Simulation summary

Task: estimate the r²SCAN result for P substituting for Al at the coincidence interface of NiAl(110) with Si-terminated 3C-SiC(111) (one solute atom per 1.16 nm², matched at 10:14 surface cells, rotated by 10.9°, SiC strained by 1.4% and -0.6%) (remark: not checked against measurements; an idealized interface, with no sites tried inside the SiC; includes a transfer of charge that parted faces wouldn't have).
Answer: free-surface segregation energy E_seg^FS (solute on the SiC fracture surface, referenced to a substitutional site in bulk NiAl, negative if bound) -0.63 eV

Q: What does r²SCAN give for S substituting for Al at the coincidence interface of NiAl(110) with bcc Ta(110) (one impurity atom per 0.70 nm², near-coincidence match of 2:3 surface cells, in-plane rotation 0°, misfit accommodated by straining the tantalum 0.1% and 0.1%) (remark: not checked against measurements; an idealized interface, with no sites tried inside the Ta; the conductor would break within itself first)?
A: The E_FS^seg, bulk NiAl substitutional site to NiAl fracture surface (negative if bound) is -2.22 eV.

Task: estimate the r²SCAN result for chlorine substituted for nickel at the coincidence-site-lattice (CSL) interface of NiAl(110) and Ru(0001) (one impurity atom per 0.93 nm², near-coincidence match of 8:15 surface cells, in-plane rotation 30°, misfit accommodated by straining the ruthenium -0.2% and -2.2%) (remark: not checked against measurements; an idealized interface, with no sites tried inside the Ru; the conductor would break within itself first).
Answer: free-surface segregation energy from a substitutional site in bulk NiAl (negative if bound) (solute on the Ru fracture surface) -5.01 eV

Task: estimate the r²SCAN result for Al substituting for Ni at the coincidence interface of NiAl(110) with Ta-terminated WC-type TaN(0001) (one antisite in an interface area of 1.51 nm², surface-cell ratio 13:20, relative rotation 16.1°, mismatch accommodated in TaN (1.5%, -0.6%)) (remark: not checked against measurements; an idealized interface, with no sites tried inside the TaN; the host has moments that may be an artifact; the conductor would break within itself first).
Answer: free-surface segregation energy from a substitutional site in bulk NiAl (negative if bound) (antisite atom on the TaN fracture surface) -1.01 eV

Task: estimate the r²SCAN result for Al-site Cu at the coincidence interface of NiAl(110) on O-terminated α-quartz SiO2(0001) (1 solute per 1.74 nm², 15:8 surface unit cell match, twist angle 30°, SiO2 strain 2.9% and 0.8%) (remark: not checked against measurements; an idealized interface, with no sites tried inside the SiO2; the partner has distorted; the conductor would break within itself first; the fracture surfaces are metastable; the bare oxygen-rich face may have a lower form).
Answer: E_FS^seg, bulk NiAl substitutional site to NiAl fracture surface (negative if bound) -0.87 eV